Computed values

CuZn2O3 (I-4m2) by MACE-MPA-0 (machine-learned potential) -> lowest zone-center optical phonon frequency (negative if imaginary) 87.26 cm⁻¹
rock-salt ZnO (Fm-3m), +1% biaxial strain in the (001) plane, other dimensions held by r2SCAN+D3(BJ)-ATM -> lowest zone-center optical phonon frequency (negative if imaginary) 215.2 cm⁻¹
Sc2GaN3 (Immm), keeping the Sc2AlN3 lattice by PET-OMat-S (machine-learned potential) -> lowest zone-center optical phonon frequency (negative if imaginary) 105.7 cm⁻¹
ordered Hf0.2Zr0.8O2 (I4/mmm) by SevenNet-l3i5+D3(BJ) (machine-learned potential) -> lowest zone-center optical phonon frequency (negative if imaginary) 68.20 cm⁻¹
ordered In0.5Ga0.5Sb (P3m1), pressure: 1 GPa by PET-OMat-S (machine-learned potential) -> lowest zone-center optical phonon frequency (negative if imaginary) 29.69 cm⁻¹
hcp copper, [11-20] axis strained by +3%, remaining dimensions unchanged by MACE-MPA-0 (machine-learned potential) -> lowest zone-center optical phonon frequency (negative if imaginary) 98.86 cm⁻¹
Pb2AsTaO6 (Fm-3m) by SevenNet-l3i5 (machine-learned potential) -> lowest zone-center optical phonon frequency (negative if imaginary) -177.2 cm⁻¹
InAlSe3 (R32) by GGA-PBE -> lowest zone-center optical phonon frequency (negative if imaginary) 56.21 cm⁻¹
Mg3Na2P2S (P4/mmm) by GGA-PBEsol -> lowest zone-center optical phonon frequency (negative if imaginary) 90.70 cm⁻¹
alpha-titanium by GGA-PBE -> lowest zone-center optical phonon frequency (negative if imaginary) 130.9 cm⁻¹
InSbSe3, isolated sheet, keeping the BiSbSe3 lattice by GGA-PBEsol -> lowest zone-center optical phonon frequency (negative if imaginary) 32.88 cm⁻¹
Al5P2As2Sb (I-4m2) by GFN1-xTB (tight binding) -> lowest zone-center optical phonon frequency (negative if imaginary) 10.53 cm⁻¹
ordered KMnP0.5As0.5 (P4mm) by MACE-MPA-0 (machine-learned potential) (remark: doubtful: it relaxed to a cell whose proportions differ from the given one's by over 8%) -> lowest zone-center optical phonon frequency (negative if imaginary) 81.87 cm⁻¹
Pb2HfTiO6 (P4mm) by MACE-MPA-0 (machine-learned potential) -> lowest zone-center optical phonon frequency (negative if imaginary) -93.07 cm⁻¹
B2 YZn (Pm-3m), (111) biaxial strain, ε = -2% by r²SCAN -> lowest zone-center optical phonon frequency (negative if imaginary) 143.9 cm⁻¹
In2Ga3AlN6 (P3m1) by GGA-PBEsol -> lowest zone-center optical phonon frequency (negative if imaginary) 53.75 cm⁻¹
GaScAlN3 (I4mm) by PET-OMat-S (machine-learned potential) -> lowest zone-center optical phonon frequency (negative if imaginary) 98.56 cm⁻¹
NaAgCl2 (P4/mmm), (110) biaxial strain, ε = +1.6% by GGA-PBEsol -> lowest zone-center optical phonon frequency (negative if imaginary) 48.66 cm⁻¹, direction-averaged optical dielectric constant 3.956, polarization-averaged long-wavelength refractive index 1.989
L10 iron platinum, (001) biaxial strain, ε = -1.6% by MEAM (force field) -> lowest zone-center optical phonon frequency (negative if imaginary) 166.9 cm⁻¹
MoS2 (molybdenum disulphide), isolated sheet, +0.8% in-plane uniaxial strain perpendicular to the shortest lattice vector by GFN1-xTB (tight binding) -> lowest zone-center optical phonon frequency (negative if imaginary) 239.4 cm⁻¹
PtPdNi2 (I-4m2) by EAM (force field) -> lowest zone-center optical phonon frequency (negative if imaginary) 140.4 cm⁻¹
IrSe2 (iridium diselenide) (P-3m1), (0001) biaxial strain, ε = -1.2% by PBE+D3(BJ) -> lowest zone-center optical phonon frequency (negative if imaginary) 159.0 cm⁻¹
HgZnSTe (P3m1), at 3 GPa by SevenNet-0 (machine-learned potential) -> lowest zone-center optical phonon frequency (negative if imaginary) 27.07 cm⁻¹
BeZnSe2 (P3m1), +3% [0001]/[11-20] shear strain by PET-OMat-S+D3(BJ) (machine-learned potential) -> lowest zone-center optical phonon frequency (negative if imaginary) 69.24 cm⁻¹
TaVCN (P3m1) by GGA-PBEsol -> lowest zone-center optical phonon frequency (negative if imaginary) 194.1 cm⁻¹
ZrNiSi2 (Pmc21) by MACE-MPA-0 (machine-learned potential) -> lowest zone-center optical phonon frequency (negative if imaginary) 60.33 cm⁻¹
Sn2HgSeTe2 (P-3m1) by PET-OMAD-S (machine-learned potential) -> lowest zone-center optical phonon frequency (negative if imaginary) 55.77 cm⁻¹
SnCuO2 (P4mm) by PBE+D3(BJ) -> lowest zone-center optical phonon frequency (negative if imaginary) 148.1 cm⁻¹
Mg2AgPt (Fm-3m), at 8 GPa by PET-OMAD-S (machine-learned potential) -> lowest zone-center optical phonon frequency (negative if imaginary) 109.3 cm⁻¹
IrNiGe2 (Pmc21) by PET-OMat-S (machine-learned potential) -> lowest zone-center optical phonon frequency (negative if imaginary) 86.84 cm⁻¹
ZrTa (Cmmm) by GGA-PBEsol -> lowest zone-center optical phonon frequency (negative if imaginary) 26.89 cm⁻¹
ordered Cd0.5Zn0.5O (P3m1), (0001) biaxial strain, ε = -0.75% by GGA-PBEsol -> lowest zone-center optical phonon frequency (negative if imaginary) 61.73 cm⁻¹